bare Pt(111), surface Pt atom (bonded to 9 Pt, and to W of the adsorbate; 0.1 Å above the adsorbate-free surface's top heavy atom; one of 3 alike) beside the adsorbed product of the step WCl4* → WCl3* + Cl* (earlier: WCl5 dissociates at its bond to Cl), coverage 0.94 per nm² by r²SCAN ΔSCF on r²SCAN+rVV10 geometries (remark: its lab check passed, but had no case like this; the program warned about the relaxation's electronic state; the product may have lower forms) -> core-level Pt 4f7/2 binding energy (from the Fermi level, calibrated to one measured line) 71.46 eV, core-level Pt 4f7/2 binding-energy shift (relative to the substrate's own line) 0.40 eV, initial-state part of the Pt 4f7/2 shift (relative to the substrate's own line) 0.11 eV, final-state (screening) part of the Pt 4f7/2 shift (relative to the substrate's own line) 0.29 eV